DFT results

Ga vacancy near the interface of SiO$_{2}$ on the polar faces of GaN, d = 0.6 Å from interface 1 into GaN, (0001) Ga-face of GaN abutting SiO$_{2}$, NN: 3 N + 1 O | TASK (remark: one site in one model; a nearby site is lower; a lower state of another sort isn't counted; includes a wider rearrangement of the stack; the same calculation in HSE06 missed its lab check) | -2/-3 trap level above the GaN valence band edge 2.34 eV
an N dangling bond (backed by two Si) near the interface of Si3N4 on the polar faces of GaN, 4.6 Å into the amorphous Si3N4 from interface 2, the N face, (000-1), of GaN against Si3N4 | TASK (remark: one site in one model; one charge is only metastable; the glass itself may hold the carrier; the defect moves or rebonds away from this site; the same calculation in HSE06 missed its lab check) | +1/0 trap level above the GaN valence band edge 0.08 eV
nitrogen vacancy near the interface of (0001)-oriented GaN with Al$_{2}$O$_{3}$, 0.9 Å into the GaN from its (000$\bar{1}$) nitrogen-face interface with Al$_{2}$O$_{3}$ (interface 2) | HISS (remark: one site in one model; includes a wider rearrangement of the stack; the defect moves or rebonds away from this site; an unsure charge correction; the same calculation in HSE06 missed its lab check) | +3/+1 trap level above the GaN valence band edge 1.76 eV
V_Ga close to the coherent Al$_{0.5}$Ga$_{0.5}$N/GaN(0001) heterointerface, Al$_{0.5}$Ga$_{0.5}$N strained to GaN, Al$_{0.5}$Ga$_{0.5}$N side, 1.6 Å from interface 1, adjacent GaN (0001) with Ga polarity, 4 N bonded site | DFT (r2SCAN) (remark: one site in one model; one charge is only metastable; a broken-symmetry spin state; the same calculation in HSE06 missed its lab check) | +1/0 trap level above the GaN valence band edge -0.04 eV
an N dangling bond (backed by three Ga) with added F near the interface of HfO2 on GaN(0001), 1.2 Å into the GaN from interface 2, the N face, (000-1), of GaN against HfO2 | DFT (r2SCAN) (remark: one site in one model; one charge is only metastable; a lower structure may be missing; the passivant also bonds to other atoms; the passivant doesn't stay bonded at the defect; the defect moves or rebonds away from this site; the same calculation in HSE06 missed its lab check) | 0/-1 trap level above the GaN valence band edge -0.36 eV
an N vacancy near the interface of Al2SiO5 on GaN(0001), 1.5 Å into the GaN from interface 1, the Ga face, (0001), of GaN against Al2SiO5, at a site bonded to 4 Ga | DFT (r2SCAN) (remark: one site in one model; a metastable level in HSE06; the same calculation in HSE06 missed its lab check) | 0/-1 trap level above the GaN valence band edge 2.19 eV
V_Ga close to the coherent Al$_{0.25}$Ga$_{0.75}$N/GaN(0001) heterointerface, Al$_{0.25}$Ga$_{0.75}$N strained to GaN, 6.1 Å from interface 2 into the Al$_{0.25}$Ga$_{0.75}$N facing the N-polar (000$\bar{1}$) face of GaN, bonded to 4 N | hybrid DFT (HSE06) (remark: one site in one model; a metastable level; the defect moves or rebonds away from this site; includes a wider rearrangement of the stack; not converged with the cell's size; this method missed its lab check) | +3/+2 trap level above the GaN valence band edge 0.96 eV | conduction band minimum of GaN minus the (+3/+2) charge transition level 2.25 eV | +3/+2 trap level above the Al$_{0.25}$Ga$_{0.75}$N valence band edge 1.23 eV | conduction band minimum of Al$_{0.25}$Ga$_{0.75}$N minus the (+3/+2) charge transition level 2.48 eV